Formula & Symmetry & System & Functional & Remark & Result \\
\hline
the reaction SiCl2OH* → SiCl2* + OH* on Si-terminated Mo5Si3(110) & - & - & optB88-vdW//rev-vdW-DF2 & the same calculation in rev-vdW-DF2 missed its lab check & E$_{TS}$ − E$_{IS}$, with the adsorbed reactant as initial state 0.59 eV \\
aqueous conversion of [La(C2O4)(OH)(H2O)5] (distorted dodecahedral, singlet, ligand bound by 2 carboxyl O) to [La(C2O4)(OH)(H2O)4] (pentagonal bipyramidal, singlet, ligand bound by 2 carboxyl O) & - & balanced by liquid water; ligand, in any protonation state: oxalate & LC-ωPBE-D3(BJ)/SMD//B3LYP-D4 with no outer waters & not checked against measurements & standard Gibbs free energy change at 25 °C -9.1 kJ/mol \\
IrO2 & P42/mnm & Zn migration by the vacancy mechanism, on Ir's site, paired with a vacancy of Ir & RPBE on r2SCAN geometries & not checked against measurements; a structure wasn't relaxed in its final electronic state & E$_b$(solute–vacancy), with E$_b$ > 0 for attraction 0.02 eV \\
gaseous AsCl2(OtBu) & - & name: (tert-butoxy)dichloroarsine & CCSD(T)//ωB97X-D3(BJ) & not checked against measurements; the ion is at best metastable & AIE 9.54 eV \\
Ga-Zn-O in the amorphous phase (Ga:Zn at. ratio 5:1) & - & O atom (of a hydroxyl; neighbours Ga at 2.08 Å (which has 5 O), Ga at 2.10 Å (5 O), Ga at 2.14 Å (5 O); H at 0.970 Å; 0.97 Å from the defect) at interstitial H (charge +1; as a hydroxyl; nearest metals Ga at 2.5 Å, Ga at 2.5 Å, Zn at 2.5 Å, Zn at 2.5 Å and Ga at 2.6 Å), convolved with a 1 eV broadening function, energies calibrated on the observed peak of ZnO & r2SCAN with a full core hole & not checked against measurements; a learned potential made the glass; includes a lasting rearrangement of the glass & oxygen K-edge photoabsorption cross section at peak 1 of 4 1.84 Mb; X-ray absorption cross-section σ at the 2nd of 4 O K-edge peaks 0.71 Mb; O K-edge absorption cross section at the 3rd of 4 peaks 0.54 Mb; oxygen K-edge X-ray absorption cross section at peak 4 of 4 0.52 Mb \\
rutile GeO2 & P42/mnm & F on O's site next to a vacancy of O, charge 0, spin 1/2, about C2v symmetry, nucleus: O with 3 Ge at 1.85 to 1.87 Å, 1.87 Å from the atom with the most spin, mean of 2 alike & HSE06 & - & p-orbital spin population in the atom's PAW sphere 0.040 electrons \\
molybdenum-doped cubic SrTiO$_3$ (space group Pm-3m), 12.5% Ti-site substitution, 2.1×10²¹ cm⁻³ & - & periodically repeated neutral dopants, lattice constants fixed at the undoped r2SCAN values, no SOC & r2SCAN & not checked against measurements; its carriers are neither clearly free nor bound; the conduction band edge is ill-defined & shift ΔE of the lowest CBM-derived majority-spin level upon doping -0.749 eV; fraction of the majority-spin conduction-band-edge spectral weight in the lowest of its split levels 52 %; doping-induced shift of the second-lowest sublevel of the split conduction band edge (majority spin) 0.105 eV; spectral weight of the second-lowest level into which the conduction band edge splits, majority spin 42 % \\
Se replacing one Si atom near the interface of the SiO$_2$/Si(001) stack after H addition & - & 3.7 Å deep in Si, measured from interface 1 & r2SCAN & one site in one model; shallow levels aren't counted & charge state of lowest formation energy over the whole Si band gap 1 e \\
ZrO$_2$ in the polar orthorhombic Pca2_1 structure with La replacing 3.12% and Sc replacing 3.12% of the cations, charge-balanced by vacancies on 1.56% of the O sites & - & zero pressure, one Zr$_{30}$LaScO$_{63}$ SQS & HSE06 & - & average low-frequency dielectric constant at constant strain 25.4; low-frequency dielectric constant along [100], the long axis, at constant strain 21.7; ε$_b$ at fixed strain (static) 26.4; κ along the polar axis c (static, fixed strain) 28.0 \\
Zn2SnO4 & P4122 & Ni on Sn's site, with the pure elements as reservoirs & rev-vdW-DF2 with HSE06 band edges & not checked against measurements & energy of defect formation with the Fermi level at the gap centre 2.86 eV; ground-state defect charge for E$_F$ − E$_V$ = E$_g$/2 0.00 e \\
gaseous SbCl3(NHMe2) & - & name: trichloro(dimethylamine)antimony & binary-encounter-Bethe (BEB) theory on G0W0 levels//ωB97X-D3(BJ) & this method missed its lab check & maximum of the total ionization cross section σ$_{ion}$(E) for electron collisions 23.9 Å² \\
Ta(110) (clean surface) & - & ordered monolayer of the phosphonic acid C2H7O3P (R-PO(OH)2 → RPO3H* + ½ H2, R = ethyl), Γ = 5.21 molecules nm⁻², 2/cell & optB88-vdW on rev-vdW-DF2 geometries & this kind of calculation missed its lab check; such changes were mostly too negative; noisy by about 0.05 eV & work function change upon coating -2.80 eV \\
aqueous Si–Ge oxidation reaction between H$_2$O$_2$ and the SiH$_2$(GeH$_3$)–GeH$_3$ molecular cluster model of SiGe & - & cluster-continuum, 1 added explicit waters, etchant at 1 M, single-step oxidative path & PBE0-D3(BJ)/SMD//B3LYP-D4 & this method missed its lab check; ωB97M-V's barriers for Ge and SiGe are far above those from measured etch rates & Gibbs free energy barrier at 25 °C (largest rise from the reactants or any preceding minimum) 142.2 kJ/mol; log10 of the per-bond transition state theory rate in s⁻¹ at 25 °C in 1 M etchant -12.1 \\
Cu substituting for Ir at the coincidence interface of IrAl(110) with Ta-terminated WC-type TaN(0001) & - & one solute atom per 1.14 nm², matched at 9:16 surface cells, rotated by 5.9°, TaN strained by -0.4% and -4.2% & PBEsol & the same calculation in r2SCAN missed its lab check; an idealized interface, with no sites tried inside the TaN; the conductor would break within itself first & effect of solute on work of separation, per solute atom, Rice-Wang (positive = cohesion-enhancing, negative = embrittling), IrAl-side fracture surface carrying the solute -0.61 eV \\
rutile TiO2 & P42/mnm & Ga on Ti's site next to interstitial H, charge -1, spin 1/2, about C1 symmetry, nucleus: H with 1 O at 0.98 Å, part of the defect, 5.62 Å from the atom with the most spin & HSE06 & - & eigenvalue of A(¹H) closest to zero -0.31 MHz; intermediate-magnitude principal value of the ¹H hyperfine tensor -0.43 MHz; largest-magnitude principal value of the ¹H hyperfine tensor 0.74 MHz \\
HF-modified α-Al$_2$O$_3$(1$\bar{1}$02) (4.1 molecules/nm² adsorbed on the bare surface) & - & reaction HF(g) → HF(surface, split or whole), 1.22 nm² supercell & RPBE//r2SCAN+rVV10 & not checked against measurements & mean reaction energy between zero coverage and this coverage -1.74 eV; avg. reaction energy, initial coverage 1.6 nm⁻², final coverage as stated -1.72 eV \\
Si0.5Ge0.5(100)-(2×1), with one H on each dimer atom & - & recoil ejection of Ge from the surface, kick along the outward normal to the Ge atom, which has 3 Ge-Ge and 1 Ge-Si bonds to the surface and lies 2.66 Å below the highest atom, 1.22 nm² cell at 0 K, one trajectory after a recoil of 11.21 eV & r2SCAN molecular dynamics & - & ΔPE at 87.49 fs 6.37 eV; ΔPE at 102.89 fs 7.06 eV; ΔPE at 124.89 fs 8.03 eV; ΔPE at 149.09 fs 8.86 eV; ΔPE at 177.69 fs 9.33 eV; ΔPE at 217.29 fs 9.23 eV \\
Zn$_2$SnO$_4$ (P$_{4122}$) with substitutional Hf_Sn on 6.25% of Sn sites, 7.7×10²⁰ /cm³ & - & periodically repeated neutral dopants, lattice constants fixed at the undoped r2SCAN values, no SOC & LAK on r2SCAN geometries & not checked against measurements & doped-to-undoped conduction band velocity ratio at the filling level for one electron per dopant, corrected for supercell band folding 0.99; unfolded conduction-band spectral weight at the Fermi level expected for one electron per dopant 98 %; fraction of conduction-band weight on hafnium at the level one electron per dopant would fill to 0.3 %; fraction of the conduction band on the replaced host atom prior to doping, at the filling level for one electron per dopant 1.4 % \\
oxygen vacancy (V_O) in the vicinity of the HfO$_2$/GaN(0001) interface & - & amorphous HfO$_2$ on GaN(0001) (Ga face), interface no. 1, 3.3 Å from the interface into the HfO$_2$, site with 4 Hf nearest neighbours & TASK & one site in one model; one charge is only metastable; the defect moves or rebonds away from this site; a lower structure may be missing; the same calculation in HSE06 missed its lab check & +2/+1 trap level above the GaN valence band edge 5.75 eV \\
AlP (F-43m) with Ge on 6.25% of the Al sites (1.5×10²¹ cm⁻³) & - & periodic array of neutral dopants, at the undoped r2SCAN lattice, no spin-orbit coupling & TASK on r2SCAN geometries & not checked against measurements; its carriers are neither clearly free nor bound & mean energy of the majority-spin Ge s level in the conduction band (above the valence band edge) 2.50 eV; bottom of the majority-spin Ge s level in the conduction band (above the valence band edge) 2.31 eV; top of the majority-spin Ge s level in the conduction band (above the valence band edge) 2.59 eV; filling of the majority-spin Ge s level in the conduction band 86 %; share on Ge of the majority-spin Ge s level in the conduction band 31 % \\
rock salt GaN with Be on 12.5% of the cation sites and Sn on 12.5% of the cation sites & - & stress-free, one quasi-random Ga36Be6Sn6N48 cell & r2SCAN+rVV10 & - & mean Bader net atomic charge on gallium 1.74 e; mean Bader net atomic charge on tin 2.23 e; mean Bader net atomic charge on beryllium 1.73 e; mean Bader net atomic charge on nitrogen -1.80 e \\
reaction NiCp2* → Ni(Cp)* + (Cp)* on Ni/Si-terminated NiSi(111) precovered with 2.6 H per nm² & - & supercell area of 1.54 nm² & optB88-vdW//rev-vdW-DF2 & the same calculation in rev-vdW-DF2 missed its lab check on clean surfaces' barriers; any barrier to entering the layer is left out; DFT didn't follow the whole path & E$_a$,app (from the gas-phase reactant) -0.07 eV \\
MgZn$_3$Se$_4$ (magnesium zinc selenide) & P$\bar{4}$3m & Sb$_{Se}$ defect, ordered phase of the alloy & DD-RSH-CAM & - & closest antimony–zinc distance, charge state 0 2.59 Å; off-center displacement of Sb (charge state 0) 0.14 Å; closest antimony–zinc distance, charge state -1 2.53 Å; off-center displacement of Sb (charge state -1) 0.06 Å \\
dimerized Si(100) (2×1) with a single F chemisorbed on every dimer atom & - & one impact of a neutral 50 eV Ar atom, impact at θ$_i$ = 75°, aimed 1.24 Å off F lying 1.5 Å above the top and 0.74 Å off F lying 1.5 Å above the top, slab held at 0 K, depths counted downward from the highest host atom, negative above it & r2SCAN molecular dynamics & one trajectory, not a mean & ΔPE at 98.2 fs 5.15 eV; ΔPE at 138.9 fs 5.06 eV; ΔPE at 516.9 fs 3.76 eV \\